Simulation summary

According to HSE06 on r2SCAN geometries, a Ga atom (bonded to 5 O at 1.84 to 2.07 Å) in amorphous indium-gallium oxide (1:2 In:Ga) (no defects, quench #4) (remark: such values missed their lab check; a learned potential made the glass) has a ⁷¹Ga quadrupolar coupling constant C_Q of -20.2 MHz.

According to TASK on r2SCAN+rVV10 geometries, a zero-bias MIM junction of FE ZrO2(111) (Pca2_1) with Ru(0001) on both sides (10-cation-layer monodomain film, sharp interfaces, hcp Ru electrodes strained to the film lattice, P referenced to cubic fluorite) (remark: not checked against measurements) has an electric field in the film perpendicular to the interfaces (positive in the polarisation direction) of 1.0 MV/cm.

According to r2SCAN, an O atom (bonded to 2 In and 1 Ga at 1.86 to 2.17 Å) in In-Ga-Zn oxide (amorphous, 2:1:2 metal atomic ratio) (no defects, quench #5) (remark: such values missed their lab check; a learned potential made the glass) has a nuclear quadrupole coupling constant C_Q of ¹⁷O of 5.27 MHz and an EFG asymmetry parameter η of 0.56.

At the PBEsol ΔSCF on r2SCAN+rVV10 geometries level, an O atom (bonded to H and C, and to Hf of the surface; donating an H bond to Cl) of intact adsorbed MeOH on chlorinated monoclinic HfO2(-111), with 2.3 terminal Cl and 6.9 bridging Cl per nm² (coverage 0.76 per nm²) (remark: not checked against measurements) shows a ΔBE(O 1s) vs. O bonded to H and C in MeOH(g) of -0.26 eV.

According to r2SCAN+rVV10, a P4mm KNbO3(001) ferroelectric capacitor with SrO-terminated SrMoO3(001) top and bottom electrodes in short circuit (17 cation planes thick, ending in NbO2, cubic perovskite SrMoO3 strained to fit the film, started as one domain, polarity named as it started, planes counted from the interface that the polarization points away from) (remark: not checked against measurements; the film split into two opposed domains, so its polarization and field are only means) has a polar cation–anion off-centring along the film normal in cation layer 7 of 0.11 angstrom, a polar cation–anion off-centring along the film normal in cation layer 8 of 0.06 angstrom, a polar cation–anion off-centring along the film normal in cation layer 9 of 0.06 angstrom, a polar cation–anion off-centring along the film normal in cation layer 10 of 0.02 angstrom, a polar cation–anion off-centring along the film normal in cation layer 11 of -0.01 angstrom and a polar cation–anion off-centring along the film normal in cation layer 12 of -0.03 angstrom.

At the r2SCAN level, an In atom (bonded to 5 O; to 6 O without the defect; 2.17 Å from the defect) at an O vacancy holding one H (charge -1; as H on metal; the missing O was bonded to 1 In and 3 Zn; nearest metals Zn at 1.5 Å, Zn at 1.9 Å, In at 2.2 Å, Zn at 2.7 Å and Zn at 2.9 Å) in amorphous indium-zinc oxide (1:3 In:Zn) (remark: not checked against measurements; a learned potential made the glass; it may ionize in a larger cell; metals trap two of the electrons, and in HSE06 such forms are almost never as stable as charge +1; without the cell's charged background, about 0.2 eV higher per unit of positive charge; with the core hole its sign may differ) shows an initial-state chemical shift of the In 1s binding energy from its mean in the defect-free film of -0.01 eV and an initial-state contribution to the In 1s binding energy shift, referenced to the same atom with no defect present of 0.36 eV.

At the HSE06 on r2SCAN geometries level, an In atom (bonded to 5 O; 3.78 Å from the defect) at an O vacancy holding one H (charge +1; as H on metal; the missing O was bonded to 1 In, 1 Ga and 1 Zn; nearest metals Ga at 1.8 Å, Zn at 2.0 Å, In at 2.2 Å, In at 3.3 Å and In at 3.7 Å) in In-Ga-Zn oxide (amorphous, 10:1:1 metal atomic ratio) (remark: such values missed their lab check, which had only other elements; a learned potential made the glass; the structure isn't a minimum in HSE06) shows a ¹¹⁵In nuclear quadrupole coupling constant (C_Q) of -201 MHz.

At the r2SCAN on r2SCAN+rVV10 geometries level, a free-standing (0001) film of 6 cation layers cut from wurtzite (P63mc) GaN (2×2 cell, with 2 × (F⁻ added on the positive face and H⁺ added on the negative face) per 35 Å² cell) (remark: not checked against measurements; unsure, as the film's gap is nearly or fully closed in r2SCAN+rVV10; sensitive to the arrangement of H) shows an electron potential energy in vacuum outside the positive polar surface minus that outside the negative one of -0.89 eV.